DFT results

r²SCAN+rVV10 with HSE06 band edges run on molybdite (MoO3), W interstitial (W_i) (remark: a lower state may be missing; an unsure finite-size correction; a charge may not be stable; such peaks were too low in GaN) finished: Eem (radiative h⁺ capture, initial charge +4) = 1.22 eV
ωB97M-V//ωB97X-D3(BJ) run on the gas-phase dissociation Pt(CO)3(py)⁺ → Pt(CO)2(py)⁺ + CO, py: pyridine (remark: not checked against measurements) finished: dissociation energy at 0 K = 0.53 eV
r2SCAN run on threefold-coordinated Ge atom with one dangling bond and three Ge neighbours, near the interface between GeO2 and Ge(110), 0.8 Å into the Ge from interface 2, total charge 0, reaction: Ge• + H2 → Ge-H + H (remark: one path at one site in one model; the released atom ends up bonded, not free; not checked against measurements) finished: barrier for the forward reaction = 1.27 eV, back-reaction barrier, Eb,rev = 0.88 eV, energy of reaction (final minus initial state) = 0.40 eV
LAK on r²SCAN geometries run on amorphous multicomponent oxide with In, Ga and Zn cations in a mole ratio of 3:1:2, In atom (bonded to 5 O; 3.52 Å from the defect) at an O vacancy with one H 4.4 Å away (charge -1; as H on metal; the missing O was bonded to 3 In; the metals nearest to the vacant site are In at 1.5 Å, In at 2.2 Å, Ga at 2.5 Å, In at 2.7 Å and In at 3.5 Å) (remark: such values missed their lab check, which had only other elements; a learned potential made the glass; it may ionize in a larger cell; metals trap two of the electrons, and in HSE06 such forms are almost never as stable as charge +1; includes a lasting rearrangement of the glass) finished: ¹¹⁵In NQCC (C_Q) = -169 MHz
rev-vdW-DF2//r²SCAN+rVV10 run on 6-coordinate surface site on α-AlF3(01-12), ligand transfer F* + TiCl4 → Cl* + TiFCl3, which hands Cl to a top Al atom (originally bonded to 6 F; already with 1 Cl in place of as many F), 1.92 nm² cell (remark: not checked against measurements; the ligand ends on another atom) finished: reaction energy from the separated reactants to the separated products = 0.13 eV
r²SCAN+rVV10 run on Hf(NEtMe)4 adsorbed on bare bixbyite In2O3(111), coverage 0.56 per nm², intact finished: surface preparation energy (distortion to the adsorption geometry) = 0.64 eV, E(adsorbate in adsorbed geometry) − E(relaxed free adsorbate) = 1.91 eV, adsorbate-slab interaction energy, excluding deformation energies = -5.71 eV, adsorption energy contribution from nonlocal vdW correlation = -1.23 eV
r²SCAN+rVV10 run on Ge(111), with one H on each top Ge atom, etch step (*Ge)3GeH + CF3(g) → (*Ge)3Ge• + CHF3(g) (CF3• taking H), 1.25 nm² cell (remark: this method missed its lab check on barriers; no saddle was found; semilocal DFT tends to lower or remove radicals' barriers; the barrier from the intact adsorbed state is unknown) finished: barrier height above the first point on the reaction path = 0.00 eV, maximum energy increase from any state to any later state along the reaction path, counting desorption = 0.14 eV
transition-state theory on r²SCAN+rVV10 run on a-ZnSnO3, reaction Zn-O + NH3 → Zn-NH2 + H-O of one molecule with one Zn-O bond, at one 2.09 Å bond picked as typical, with the attacked Zn bonded to 4 O, and the leaving O to 2 Sn and 1 Zn at angles of 95° and 140° to the bond (remark: not checked against measurements; a learned potential made the glass; other bonds change too; may be several orders of magnitude too high; the search is unsure in glasses with a metal; no tunnelling or back reaction) finished: log₁₀ k (k in s⁻¹, from the reactant complex, 25 °C) = 5.2, log10(r/s⁻¹) for the per-bond rate r at 25 °C and an equilibrium gas pressure of 1 bar = -27.2
HSE06 run on GaN (gallium nitride), Zn–vacancy complex (ZnGa–VN), charge +1, spin 1/2, about Cs symmetry, nucleus: Ga with 3 N at 1.90 Å, with the most spin, mean of 2 alike (remark: this charge is never the stable one; the isotropic part lacks core polarization) finished: ⁶⁹Ga isotropic hyperfine coupling = 144 MHz, ⁶⁹Ga anisotropic hyperfine parameter b (A∥ = a + 2b) = 34.0 MHz
r²SCAN ΔSCF on HSE06 geometries run on amorphous Al2O3 on amorphous In3GaZn2O8, In atom (bonded to 5 O at 2.07 to 2.44 Å; 5.2 Å from the defect's centre; 0.6 Å into the amorphous Al2O3 from the interface) at an O vacancy with added H (charge +3; 0.9 Å into the amorphous In3GaZn2O8 from the interface) in a stack (remark: atoms' shifts narrowly missed their lab check; one small model of the interface; includes a wider rearrangement of the stack; atoms move off their sites; the passivant doesn't stay bonded at the defect; includes this model's interface dipole) finished: In 3d core-level shift with respect to the mean binding energy in the interior of a-In3GaZn2O8 without the defect = 1.39 eV
r2SCAN run on amorphous gallium-zinc oxide (1:1 Ga:Zn), O atom (bonded to 2 Ga and 2 Zn; 3.47 Å from the defect) at an O vacancy holding two H (charge 0; as two H on metals; the missing O was bonded to 2 Ga and 1 Zn; nearest metals Ga at 1.8 Å, Ga at 1.9 Å, Zn at 2.4 Å, Zn at 2.6 Å and Ga at 3.4 Å) (remark: such values missed their lab check; a learned potential made the glass; includes a lasting rearrangement of the glass; the sign means little, as η is near 1) finished: ¹⁷O quadrupolar coupling constant C_Q = 3.00 MHz, electric-field-gradient (EFG) asymmetry η = 0.94
HSE06 run on Mg,Mo-codoped polar orthorhombic HfO2 (Pca2₁) with 6.25% Mg and 6.25% Mo on the cation sites, stress-free, one quasi-random Hf28Mg2Mo2O64 cell, single domain, axis 1 the long one and 3 along the polarization as counted from fluorite (remark: not checked against measurements) finished: C11 = 265 GPa, C22 = 378 GPa, C33 = 379 GPa, C23 = 113 GPa, C13 = 61 GPa, C12 = 95 GPa